Computed values

r2SCAN gives LaCuAu [P-6m2, #187] a modulus of the copper nuclear quadrupole coupling e²Qq/h of 36.6 MHz and a highest NQR transition frequency for Cu of 18.3 MHz. r2SCAN predicts that Zr3Al2O [P4132] has a modulus of the aluminum nuclear quadrupole coupling e²Qq/h of 5.98 MHz, a highest NQR transition frequency for Al of 1.79 MHz, a main component Vzz of the EFG tensor at O of 0.82 ×10²¹ V/m², a (Vxx − Vyy)/Vzz at the O site of 0.00, a modulus of the oxygen nuclear quadrupole coupling e²Qq/h of 0.511 MHz and a highest NQR transition frequency for O of 0.153 MHz. r2SCAN predicts that Nb2V3Ge [R-3m, #166] has a modulus of the vanadium nuclear quadrupole coupling e²Qq/h of 2.09 MHz, a highest NQR transition frequency for V of 0.417 MHz, a main component Vzz of the EFG tensor at Ge of -8.11 ×10²¹ V/m², a (Vxx − Vyy)/Vzz at the Ge site of 0.00, a modulus of the germanium nuclear quadrupole coupling e²Qq/h of 38.4 MHz and a highest NQR transition frequency for Ge of 6.40 MHz. r2SCAN predicts that Hf2NbMn9 [R-3m] has a modulus of the niobium nuclear quadrupole coupling e²Qq/h of 26.9 MHz and a highest NQR transition frequency for Nb of 4.34 MHz. r2SCAN gives Sr2Rh3CuZn4 [P-4m2, #115] a modulus of the copper nuclear quadrupole coupling e²Qq/h of 26.1 MHz and a highest NQR transition frequency for Cu of 13.1 MHz. r²SCAN+rVV10 predicts that Pd2Bi3 [R-3c, #167] has a modulus of the bismuth nuclear quadrupole coupling e²Qq/h of 318 MHz and a highest NQR transition frequency for Bi of 51.7 MHz. r2SCAN predicts that Ca2InSn2 [P4/mbm, #127] has a modulus of the indium nuclear quadrupole coupling e²Qq/h of 49.3 MHz, a highest NQR transition frequency for In of 8.21 MHz, a main component Vzz of the EFG tensor at Sn of -23.8 ×10²¹ V/m² and a (Vxx − Vyy)/Vzz at the Sn site of 0.10. r2SCAN gives CaCo4Sn2Ge4 [I-42m, #121] a modulus of the germanium nuclear quadrupole coupling e²Qq/h of 79.8 MHz and a highest NQR transition frequency for Ge of 13.3 MHz. r2SCAN gives CaLaCu [Cmcm] a modulus of the lanthanum nuclear quadrupole coupling e²Qq/h of 39.4 MHz, a highest NQR transition frequency for La of 8.44 MHz, a main component Vzz of the EFG tensor at Cu of 5.47 ×10²¹ V/m², a (Vxx − Vyy)/Vzz at the Cu site of 0.20, a modulus of the copper nuclear quadrupole coupling e²Qq/h of 29.1 MHz and a highest NQR transition frequency for Cu of 14.7 MHz. r²SCAN+U gives MnIn2F6 [P-1, #2] a modulus of the indium nuclear quadrupole coupling e²Qq/h of 377 MHz and a highest NQR transition frequency for In of 61.1 MHz. r2SCAN gives Li3CrV2Se6 [C2/m, #12] a modulus of the vanadium nuclear quadrupole coupling e²Qq/h of 3.13 MHz and a highest NQR transition frequency for V of 0.653 MHz. r2SCAN predicts that NaMg2IO6 [Pnnm, #58] has a modulus of the magnesium nuclear quadrupole coupling e²Qq/h of 4.51 MHz, a highest NQR transition frequency for Mg of 1.34 MHz, a main component Vzz of the EFG tensor at I of -2.79 ×10²¹ V/m², a (Vxx − Vyy)/Vzz at the I site of 0.31, a modulus of the iodine nuclear quadrupole coupling e²Qq/h of 46.4 MHz and a highest NQR transition frequency for I of 13.7 MHz. r²SCAN+U gives CuMg2Ta2O8 [C2/c] a modulus of the magnesium nuclear quadrupole coupling e²Qq/h of 7.36 MHz, a highest NQR transition frequency for Mg of 2.10 MHz, a main component Vzz of the EFG tensor at Ta of 18.0 ×10²¹ V/m², a (Vxx − Vyy)/Vzz at the Ta site of 0.28, a modulus of the tantalum nuclear quadrupole coupling e²Qq/h of 1379 MHz and a highest NQR transition frequency for Ta of 293 MHz. r2SCAN predicts that TiRuRhSb [I-4m2] has a modulus of the ruthenium nuclear quadrupole coupling e²Qq/h of 24.7 MHz, a highest NQR transition frequency for Ru of 7.40 MHz, a main component Vzz of the EFG tensor at Rh of -1.71 ×10²¹ V/m², a (Vxx − Vyy)/Vzz at the Rh site of 0.00, a main component Vzz of the EFG tensor at Sb of 3.16 ×10²¹ V/m² and a (Vxx − Vyy)/Vzz at the Sb site of 0.00. r²SCAN+rVV10 predicts that C8H4Cl2CuN2S4 [C2/m, #12] has a modulus of the nitrogen nuclear quadrupole coupling e²Qq/h of 2.78 MHz and a highest NQR transition frequency for N of 2.19 MHz. r²SCAN+U predicts that Bi2NiRhO6 [P2_1/c, #14] has a modulus of the nickel nuclear quadrupole coupling e²Qq/h of 6.05 MHz, a highest NQR transition frequency for Ni of 3.39 MHz, a main component Vzz of the EFG tensor at Rh of -2.42 ×10²¹ V/m² and a (Vxx − Vyy)/Vzz at the Rh site of 0.75. r2SCAN gives CaIrIn [Pnma, #62] a modulus of the indium nuclear quadrupole coupling e²Qq/h of 122 MHz and a highest NQR transition frequency for In of 19.9 MHz. r2SCAN gives Li2SrSnO4 [I-42m, #121] a modulus of the oxygen nuclear quadrupole coupling e²Qq/h of 4.94 MHz and a highest NQR transition frequency for O of 1.48 MHz. r²SCAN+rVV10 gives KMgRuCl6 [P312] a modulus of the magnesium nuclear quadrupole coupling e²Qq/h of 1.09 MHz, a highest NQR transition frequency for Mg of 0.311 MHz, a main component Vzz of the EFG tensor at Ru of 17.0 ×10²¹ V/m², a (Vxx − Vyy)/Vzz at the Ru site of 0.69, a modulus of the ruthenium nuclear quadrupole coupling e²Qq/h of 189 MHz and a highest NQR transition frequency for Ru of 52.6 MHz. r2SCAN predicts that RbEuBeF6 [P2_1/m, #11] has a modulus of the beryllium nuclear quadrupole coupling e²Qq/h of 0.082 MHz and a highest NQR transition frequency for Be of 0.046 MHz. r²SCAN+U gives Ba2CuIr3O12 [P-1, #2] a modulus of the copper nuclear quadrupole coupling e²Qq/h of 62.5 MHz and a highest NQR transition frequency for Cu of 31.5 MHz. r2SCAN predicts that BaGaAsO [P6_3mc, #186] has a modulus of the gallium nuclear quadrupole coupling e²Qq/h of 20.9 MHz, a highest NQR transition frequency for Ga of 10.5 MHz, a main component Vzz of the EFG tensor at As of -16.3 ×10²¹ V/m², a (Vxx − Vyy)/Vzz at the As site of 0.00, a modulus of the arsenic nuclear quadrupole coupling e²Qq/h of 123 MHz and a highest NQR transition frequency for As of 61.3 MHz. r²SCAN+U predicts that ErCrO4 [I4_1/a, #88] has a modulus of the oxygen nuclear quadrupole coupling e²Qq/h of 3.26 MHz and a highest NQR transition frequency for O of 0.911 MHz. r²SCAN+rVV10 gives C18H26Cl2N2 [P-1, #2] a modulus of the chlorine nuclear quadrupole coupling e²Qq/h of 7.20 MHz and a highest NQR transition frequency for Cl of 3.75 MHz.